{"compound": "VPO₅", "space_group": "No. 12", "method": "PBEsol", "remark": "doubtful", "electron effective mass [electron masses]": 4.09}
{"compound": "Tl₉Sb₂AsS₉", "space_group": "No. 156", "system": "(112̄0) in-plane biaxial strain of +2%", "method": "RPBE", "electron effective mass [electron masses]": 0.66}
{"compound": "PbSnI₆", "space_group": "No. 146", "system": "-2.4% [112̄0] uniaxial strain", "method": "PBEsol+D3", "remark": "doubtful", "electron effective mass [electron masses]": 0.92}
{"compound": "Pb₂SnTiO₆", "space_group": "No. 160", "method": "PBE", "electron effective mass [electron masses]": 0.94}
{"compound": "CuBiSbCl", "space_group": "No. 156", "system": "under 0.5 GPa", "method": "LDA", "electron effective mass [electron masses]": 0.29}
{"compound": "Sr₂HfTiO₆", "space_group": "No. 38", "system": "(001) in-plane biaxial strain of +1.5%", "method": "r2SCAN", "remark": "doubtful", "electron effective mass [electron masses]": 2.93}
{"compound": "double perovskite Cs₂CuBiCl₆", "system": "under 4 GPa", "method": "PBEsol", "electron effective mass [electron masses]": 0.38}
{"compound": "GeHfO4", "space_group": "Cmmm", "method": "PBE", "electron effective mass [electron masses]": 0.33}